First-principles data

HISS+SOC run on SiTe (space group Cmc21), two-dimensional crystal, 3-layer finished: ionization potential (IP) = 5.04 eV